DFT results

Calculations on a free-standing (-111) film of 5 cation layers cut from monoclinic (P21/c) HfO2 (with 1 HF taken up on each face per 44 Å² cell) with LDA on r2SCAN+rVV10 geometries (remark: not checked against measurements; sensitive to the arrangement of H) yield an unsigned vacuum potential jump ΔV_vac between opposite faces of 0.69 eV. With LDA on r2SCAN+rVV10 geometries, we obtain for a freestanding (-111)-oriented monoclinic ZrO2 (P21/c) thin film with a thickness of 5 cation layers (with 4 × (O replaced by NH) on each face per 44 Å² cell) (remark: not checked against measurements; sensitive to the arrangement of H) an unsigned vacuum potential jump ΔV_vac between opposite faces of 0.00 eV. With LDA on r2SCAN+rVV10 geometries, we obtain for a free-standing (001) slab of tetragonal (P42/nmc) Hf0.5Zr0.5O2 with 6 cation layers (indexed on a 3.6 × 3.6 × 5.2 Å cell, Hf and Zr in alternate planes, with 2 × (O replaced by NH) on each face per 26 Å² cell) (remark: not checked against measurements; it may have no barrier to the lower form; sensitive to the arrangement of H; only metastable) an unsigned vacuum potential jump ΔV_vac between opposite faces of 0.00 eV.